DFT results

Compound  Case  Functional  Remark  Result
the gas-phase dissociative electron attachment e⁻ + CrOBr → CrO + Br⁻  -  PBE0-D3(BJ)//ωB97X-D3(BJ)  not checked against measurements  thermodynamic energy threshold E_thr at 0 K 0.39 eV
H* on Sc-terminated ScSi(010)  axes c < a < b, 1.7 H atoms/nm², most stable site  rev-vdW-DF2  -  frequency ν of the softest of the three localized H modes with the host held fixed 557 1/cm; H vib. freq. (fixed host, 2nd highest of 3 modes) 861 1/cm; highest of the three vibrational frequencies of H (host atoms fixed) 918 1/cm
bond-breaking step that turns adsorbed TiNI2 into adsorbed TiNI plus iodine adatom on N/Ti-terminated TiN(100)  -  rev-vdW-DF2  the saddle has no imaginary mode on a rigid slab  dTS(Ti-I), breaking bond 4.55 angstrom; Bader charge on the adsorbate in the transition state (net) -0.85 e; ΔZPE‡ (forward) -0.01 eV
H-covered Si0.75Ge0.25(001)-2×1, strained to the lattice of Si (−1.0%)  reaction Ge2H6(g) + H* → GeH3* + GeH4(g) (exchange with a surface group; the molecule's Ge atom gives one of its own H atoms to the leaving group, and takes the surface's) at a surface Si atom, 2.36 nm² cell  ωB97M-V//r2SCAN+rVV10 with a CCSD(T) cluster correction  not checked against measurements; one random arrangement of the alloy  adsorption energy before reaction (negative if bound) -0.48 eV; reaction energy with both reactants and products at infinite separation -0.18 eV; reaction energy from separated reactants to adsorbed products, before desorption -0.39 eV; energy needed to release the adsorbed product into the gas phase 0.21 eV
gas-phase dissociation ZnPh2 → ZnPh + Ph  -  r2SCAN-D4//ωB97X-D3(BJ)  not checked against measurements  bond cleavage energy at 0 K 3.30 eV
bare Mo(110)  butylphosphonic acid adsorbed, 1.12 nm² cell  transition-state theory on r2SCAN+rVV10  -  Arrhenius activation energy Ea,des for desorption of the intact molecule, T = 250 °C 2.01 eV; log10(ν_des / s⁻¹) for desorption of the intact molecule at 250 °C 19.0; decadic logarithm of the molecular desorption rate constant in s⁻¹ at 150 °C -4.9; decadic logarithm of the molecular desorption rate constant in s⁻¹ at 250 °C -0.3; decadic logarithm of the molecular desorption rate constant in s⁻¹ at 350 °C 2.8; decadic logarithm of the molecular desorption rate constant in s⁻¹ at 450 °C 5.0
4H-SiC  fluorine substitutional on carbon neighboring antisite carbon on the silicon sublattice, polytype 4H, defect charge +3, positions: Si (4-fold C coordination, 1.88-1.89 Å) and C (4-fold Si coordination, 1.88-1.90 Å)  r²SCAN  -  average net Bader charge of 3 silicon atoms at a distance of 3.8 Å from the defect centre 2.71 e; average net Bader charge of 2 carbon atoms at a distance of 4.0 Å from the defect centre -2.73 e
CHC-covered Al-terminated Al3Ta(110)  supercell area of 1.4 nm²  RPBE//rev-vdW-DF2  not checked against measurements; the surface itself rearranges; at best metastable in rev-vdW-DF2  mean energy of formation per adsorbate from CH4(g) and H2(g) at 11.5 per nm² 4.32 eV
oxygen interstitial near the heterointerface of an amorphous HfO2 film on amorphous SiO2  2.2 Å into the amorphous SiO2 from interface 2, bonded to 1 O + 1 Si at charge 0, bonded to 1 Hf + 1 Si at charge -2  HSE  one site in one model  total spin magnetization in charge state -2 0.00 μB; shortest bond length of the O atom, to Si, charge state -2 1.604 angstrom; IAO partial charge on O (charge state -2) -0.84 e
amorphous Si3N4 with 4.3 NH2 and 4.3 NH per nm²  tricarbonyl(trimethylenemethane)ruthenium adsorbed on a full inhibitor layer of HCOOH (bound by HCOOH + NH2* → CHO2* + NH3; 4.3 per nm²), less one molecule per cell,, 1.16 nm² cell  r2SCAN+rVV10  one patch of a glass that a learned potential made; the slab has a lower form  shortest O–H distance between the molecule and the surface (O in the molecule, H in the surface) 2.30 angstrom; vertical distance of the precursor's Ru above the undisturbed layer's highest heavy atom 1.3 angstrom; net charge of the adsorbed molecule by Bader charge analysis 0.00 e
isolated neutral Pd–Ta diatomic system  pair energy minus the sum of the isolated-atom energies, lowest state found  scalar-relativistic MP2  not checked against measurements  interaction energy ΔE_int at 0.4 Å 7574.9 eV; interaction energy ΔE_int at 0.45 Å 5242.5 eV; interaction energy ΔE_int at 0.5 Å 3685.4 eV; interaction energy ΔE_int at 0.6 Å 1967.9 eV; interaction energy ΔE_int at 0.7 Å 1118.4 eV; interaction energy ΔE_int at 0.8 Å 647.8 eV
Si-N bond-breaking step for H-rich SiN_x:H or polysilazane (cluster model SiH2(NH2)-NHSiH3) reacting with HF in water  associative attack at 1 molar etchant, with 3 more water molecules included explicitly  DLPNO-CCSD(T)/CBS//B3LYP-D4 plus ωB97M-V/SMD solvation  this method missed its lab check; probably overstates the barrier, as another protonated group would leave first; ωB97M-V's Si-N barriers are far below those from measured etch rates  Gibbs energy of activation at 25 °C taken as the largest increase from the reactants or any preceding minimum 70.7 kJ/mol; common logarithm of the transition-state theory (TST) rate per bond per second in 1 molar etchant at 25 °C 0.4
substitutional N on the O site in amorphous In-Zn-O (In:Zn = 1:3)  O site with initial bond lengths O–In = 2.08, 2.11, 2.35 Å and O–Zn = 2.15 Å  HSE  a learned potential made the glass; not checked against measurements, and a related check on crystals missed; a single hole may be bound too weakly; one site in one model  (+1/0) thermodynamic transition level below the conduction band edge -0.46 eV; (0/-1) thermodynamic transition level below the conduction band edge 0.31 eV; (+1/0) thermodynamic transition level above the valence band edge 2.60 eV; (0/-1) thermodynamic transition level above the valence band edge 1.82 eV
bare Ru(0001)  reaction Hf(OtBu)4 → Hf(OtBu)3* + OtBu* (Hf(OtBu)4 = tetrakis(tert-butoxo)hafnium) at a full inhibitor layer of (dimethylamino)trimethylsilane (bound by SiMe3(NMe2) → SiC5H14N* + ½ H2; 1.9 per nm²), 1.57 nm² cell, gas at 10 Pa  transition-state theory on rev-vdW-DF2//r2SCAN+rVV10  not checked against measurements; from a constrained structure, not a true saddle; the final products' energy is unknown; the inhibitors move aside, over an unknown barrier; with estimated vibrations  log10 of net reaction events per site per second at 150 °C, disregarding competing reactions -37.2; log10 of net reaction events per site per second at 250 °C, disregarding competing reactions -31.1; log10 of net reaction events per site per second at 350 °C, disregarding competing reactions -26.9
Ge (Fd-3m) with Te on 3.12% of the Ge sites (1.4×10²¹ cm⁻³)  periodic array of neutral dopants, at the undoped r2SCAN lattice, no spin-orbit coupling, conduction band edge taken at L  TASK on r2SCAN geometries  not checked against measurements; the band is ill-defined at some k-points; the mass is rough, as the band is strongly mixed  zone-folding-corrected Fermi velocity ratio vF(doped)/vF(undoped band) 0.95
amorphous TiO2 with 4.1×10¹⁴ OH/cm²  reaction Ti(NMe2)4 → Ti(NMe2)3* + NMe2* (Ti(NMe2)4 = tetrakis(dimethylamido)titanium), supercell area 1.46 nm², p_gas = 10 Pa  transition-state theory on r2SCAN+rVV10  this method missed its lab check on sticking probabilities; a higher saddle may lie on the way; one patch of a glass that a learned potential made; with estimated vibrations  log₁₀ of the Arrhenius prefactor for the surface reaction starting from the adsorbed state, in s⁻¹, at 250 °C 13.1; log10 of the surface reaction rate constant relative to the adsorbed state, k in s⁻¹, T = 250 °C 10.6